Computed values

Within DFT (LDA), Sr/W co-substituted HfO2 (monoclinic, P21/c) with cation fractions of 6.25% and 6.25%, respectively (cell and ions relaxed to zero stress, single Hf28Sr2W2O64 SQS cell) is found to have an average low-frequency dielectric constant at constant strain of 19.0, a lowest principal low-frequency permittivity at constant strain, electronic plus ionic of 15.5, an intermediate principal component of the static permittivity tensor (clamped) of 20.0 and an ε_max^S (static, largest principal value) of 21.7.
The reaction Y* + 3 F* + 3 SiCl4(g) → YCl3(g) + 3 SiFCl3(g) at the added Y atom (originally bonded to 6 F) on (010) surface of YF3 with one extra YF3 unit (lateral cell area of 1.66 nm²) was studied in HSE06-D3(BJ)//r2SCAN+rVV10 (remark: r2SCAN+rVV10 missed its lab check on which materials etch), where its net reaction energy per atom removed equals 1.97 eV.
monoclinic (P21/c) HfO2 with Al on 6.25% of the cation sites, Gd on 6.25% of the cation sites and compensating vacancies on 3.12% of the O sites (stress-free, one quasi-random Hf28Al2Gd2O62 cell) was studied in r2SCAN+rVV10 (remark: not checked against measurements), where its ⟨ε∞⟩ equals 4.41.
the Si-H bond of Si(SiH3)F2-H, a model cluster for silicon, oxidized by aqueous H2O2 in the presence of HCl (stepwise oxidation by 1 molar preassociated etchant with 3 added explicit waters) was studied in B3LYP-D4/C-PCM (remark: this method missed its lab check), where its ΔG at 25 °C from the lower to the upper of the two points defining the ωB97M-V barrier equals 82.1 kJ mol⁻¹.
Within harmonic transition-state theory on optB88-vdW//rev-vdW-DF2, the dissociation of adsorbed HCHO into HCO* and H* on Ru(0001) bearing 1.3 2,3-dimethyl-1,3-butadiene per nm² (1.59 nm² cell, dmbd: 2,3-dimethylbutadiene) (remark: the same calculation in rev-vdW-DF2 missed its lab check on clean surfaces' barriers; any barrier to entering the layer is left out) is found to have a log10(sr) at 300 °C, with sr the reactive sticking coefficient without blocking by the layer of 0.0.
Within B3LYP-D4/C-PCM, the aqueous cleavage of the Si-Ge bond of Si(OH)2-Ge on an edge of a ten-atom cage cut from silicon and capped with H, as on a (100) face, with Si elsewhere (a cluster model of SiGe) by F⁻ (3 further explicit waters, etchant at 1 mol/L, associative path) (remark: this method missed its lab check; ωB97M-V's barriers for Ge and SiGe are far above those from measured etch rates) is found to have a ΔG at 25 °C from the lower to the upper of the two points defining the ωB97M-V barrier of 50.7 kJ mol⁻¹.
Within r2SCAN+rVV10, a C atom (in C2H6N; bonded to 3 H and N; 1.7 Å above the adsorbate-free surface's top heavy atom) of reacted Ti(NMe2)4 (split into C6H18N3Ti (on N and Si) and C2H6N (on Si)) on bare β-Si3N4(0001) (coverage 0.67 per nm²) (remark: the surface is metastable, as it has a lower form; other products may be lower) is found to have a minimum C–H bond length of 1.08 Å, a longest C–H bond of 1.10 Å and a d(C–N) of 1.47 Å.
Within ωB97M-V//ωB97X-D3(BJ), the gas-phase ligand exchange TaH3Cp2 + AlH3 → TaH4Cp + AlH2Cp is found to have an Eckart tunnelling correction κ for the highest-energy TS at 100 °C of 1, an Eckart tunnelling correction κ for the highest-energy TS at 200 °C of 1, an Eckart tunnelling correction κ for the highest-energy TS at 300 °C of 1 and an Eckart tunnelling correction κ for the highest-energy TS at 400 °C of 1.
Within DFT (r2SCAN), a Ga atom (neighbours O at 1.92, 1.96, 1.98 and 2.01 Å; nearest metal Ga at 2.91 Å; 2.07 Å from the defect) with the most spin in its sphere at an O vacancy holding one H (charge 0; as H on metal; the missing O was bonded to 2 Ga; nearest metals Ga at 1.7 Å, Ga at 2.1 Å, Ga at 2.7 Å, Zn at 2.8 Å and Zn at 3.1 Å) in a-InGaZnO (In:Ga:Zn = 1:4:1) (remark: a learned potential made the glass; it may ionize in a larger cell; this form is never the stable one in HSE06) is found to have a s-projected atomic spin population (PAW sphere) of 0.077 electrons, an atomic p spin population (PAW sphere) of 0.074 electrons and a d-projected spin population within the atomic PAW sphere of 0.013 electrons.
holmium-doped ZrO2, monoclinic P21/c polymorph, 18.8% cation-site substitution, 4.69% of O sites vacant as compensation (cell and ions relaxed to zero stress, single Zr26Ho6O61 SQS cell) was studied in DFT-PBEsol, where its average low-frequency dielectric constant at constant strain equals 19.5, its lowest principal low-frequency permittivity at constant strain, electronic plus ionic equals 17.3, its intermediate principal component of the static permittivity tensor (clamped) equals 20.0 and its ε_max^S (static, largest principal value) equals 21.3.
Within hybrid DFT (HSE06), a magnesium–niobium defect pair (Mg_Hf–Nb_Hf) in baddeleyite-type hafnium(IV) oxide (charge 0, spin 1/2, about C1 symmetry, nucleus: O with 1 Mg at 2.17 Å and 2 Hf at 2.17 to 2.23 Å, with the most spin) (remark: this charge is never the stable one) is found to have a ¹⁷O isotropic hyperfine coupling constant of -44.5 MHz, a ¹⁷O anisotropic HFCC A_aniso (A∥ = A_iso + 2A_aniso) of -126 MHz, a ¹⁷O CQ of -14.9 MHz, an EFG asymmetry (Vxx − Vyy)/Vzz of 0.08, a local spin population from Voronoi analysis of 0.860 electrons and a s-projected spin magnetization within the atom's PAW sphere of 0.012 electrons.
Within r2SCAN+rVV10, a loss peak (mostly the O-H stretch of OH bonded to Si) in the infrared difference spectrum (after less before, reacting groups only, field normal to the surface, 20 cm-1 line width) of the step O-SiMe3* + ZrCl4 → O-ZrCl3* + SiMe3Cl (earlier: SiMe3(NMe2) binds at O-H and loses NMe2 as HNMe2) on alpha-cristobalite SiO2 (101) surface carrying 4.9 × 10¹⁴ single silanols/cm² (lateral cell size 1.6 nm²) (remark: not checked against measurements; the product may have lower forms) is found to have an IIR lost per cell (one line of equal height) of 1.1 km/mol.
An O atom (neighbours Zn at 1.91 Å (which has 4 O), In at 2.06 Å (5 O), In at 2.14 Å (4 O); 3.15 Å from the defect) at an O vacancy (charge 0; the missing O was bonded to 1 In and 3 Zn; nearest metals In at 1.4 Å, Zn at 1.9 Å, Zn at 2.0 Å, Zn at 2.2 Å and Zn at 3.2 Å) in a-InGaZnO (In:Ga:Zn = 2:1:3) (convolved with a 1 eV broadening function, energies calibrated on the observed peak of ZnO) was studied in r2SCAN with a full core hole (remark: not checked against measurements; a learned potential made the glass), where its O K-edge absorption intensity at the top of peak 1 of 4 (as a cross section) equals 0.90 Mb, its peak absorption cross section at the oxygen K edge (2nd peak out of 4) equals 0.76 Mb, its oxygen K-edge X-ray absorption cross section at peak 3 of 4 equals 0.48 Mb and its O K-edge absorption cross section at the 4th of 4 peaks equals 0.46 Mb.
An O atom (bonded to 2 Ga and 1 Zn; 2.98 Å from the defect) at an O vacancy holding one H (charge +1; as H on metal; the missing O was bonded to 1 Ga and 3 Zn; nearest metals Ga at 1.8 Å, Zn at 2.0 Å, Zn at 2.5 Å, Zn at 2.7 Å and Ga at 3.2 Å) in amorphous gallium zinc oxide with an atomic Ga:Zn ratio of 1:5 was studied in LAK on r2SCAN geometries (remark: such values missed their lab check; a learned potential made the glass), where its ¹⁷O C_Q equals 4.54 MHz.
Within DFT (r2SCAN), a Zn atom (bonded to 4 O; 2.89 Å from the defect) at interstitial H (charge -1; as a hydroxyl; nearest metals Zn at 2.5 Å, Zn at 2.6 Å, Zn at 2.7 Å, Zn at 2.8 Å and Zn at 2.9 Å) in amorphous indium zinc oxide with an atomic In:Zn ratio of 1:2 (remark: not checked against measurements; a learned potential made the glass; it may ionize in a larger cell; metals trap two of the electrons, and in HSE06 such forms are almost never as stable as charge +1; includes a lasting rearrangement of the glass; without the cell's charged background, about 0.2 eV higher per unit of positive charge; with the core hole its sign may differ) is found to have a Zn 1s BE shift (initial state only) vs. mean Zn BE of the defect-free film of -0.17 eV and a Zn 1s binding energy shift in the initial-state approximation, relative to the same atom without the defect of 0.10 eV.
An In atom (bonded to 5 O; to 6 O without the defect; 2.52 Å from the defect) at an O vacancy with one H 2.6 Å away (charge -1; as H on metal; the missing O was bonded to 3 In; the metals nearest to the vacant site are In at 1.6 Å, In at 2.2 Å, In at 2.5 Å, In at 2.8 Å and Ga at 3.0 Å) in amorphous In-Ga oxide (In:Ga = 3:1) was studied in LAK on r2SCAN geometries (remark: such values missed their lab check, which had only other elements; a learned potential made the glass; it may ionize in a larger cell; metals trap two of the electrons, and in HSE06 such forms are almost never as stable as charge +1), where its QCC C_Q for In-115 equals 233 MHz.